r2SCAN predicts that Pd6Li5Ge (Cmmm) has an average Bader volume per Li atom of 3.0 Å^3, an average Bader volume per Pd atom of 21.5 Å^3 and an average Bader volume per Ge atom of 13.5 Å^3. r2SCAN predicts that LiPoO2Br (P21/m) has an average Bader volume per Li atom of 3.5 Å^3, an average Bader volume per Po atom of 18.6 Å^3, an average Bader volume per O atom of 16.4 Å^3 and an average Bader volume per Br atom of 38.7 Å^3. r2SCAN gives sanbornite (barium disilicate) an average Bader volume per Ba atom of 25.3 Å^3, an average Bader volume per Si atom of 2.8 Å^3 and an average Bader volume per O atom of 17.8 Å^3. r²SCAN+rVV10 predicts that Th2K2S5 (Cmce) has an average Bader volume per K atom of 21.3 Å^3, an average Bader volume per Th atom of 20.1 Å^3 and an average Bader volume per S atom of 30.3 Å^3. r2SCAN predicts that InRh4Ca (F-43m) has an average Bader volume per Ca atom of 11.9 Å^3, an average Bader volume per Rh atom of 17.8 Å^3 and an average Bader volume per In atom of 18.1 Å^3. r²SCAN+U predicts that Cu4PtO5 (P2/m) has an average Bader volume per Cu atom of 10.8 Å^3, an average Bader volume per Pt atom of 15.8 Å^3 and an average Bader volume per O atom of 10.7 Å^3. r²SCAN+rVV10 gives K3MgCl5 (I4/mcm) an average Bader volume per K atom of 21.0 Å^3, an average Bader volume per Mg atom of 5.8 Å^3 and an average Bader volume per Cl atom of 35.1 Å^3. r2SCAN gives V2Te2O9 (Fdd2) an average Bader volume per V atom of 6.5 Å^3, an average Bader volume per Te atom of 17.6 Å^3 and an average Bader volume per O atom of 13.9 Å^3. r2SCAN gives Zn2Au4CuY (R-3m) an average Bader volume per Y atom of 15.3 Å^3, an average Bader volume per Cu atom of 11.1 Å^3, an average Bader volume per Au atom of 22.5 Å^3 and an average Bader volume per Zn atom of 12.6 Å^3. r2SCAN predicts that Au2V6CN (P4/mmm) has an average Bader volume per V atom of 9.9 Å^3, an average Bader volume per Au atom of 23.8 Å^3, an average Bader volume per C atom of 11.1 Å^3 and an average Bader volume per N atom of 10.0 Å^3. r2SCAN gives Nb4InC2P (P-6m2) an average Bader volume per Nb atom of 13.3 Å^3, an average Bader volume per In atom of 23.9 Å^3, an average Bader volume per C atom of 11.7 Å^3 and an average Bader volume per P atom of 18.0 Å^3. r2SCAN gives Ga3Pt8Ge (Pm) an average Bader volume per Pt atom of 17.4 Å^3, an average Bader volume per Ga atom of 10.0 Å^3 and an average Bader volume per Ge atom of 11.1 Å^3.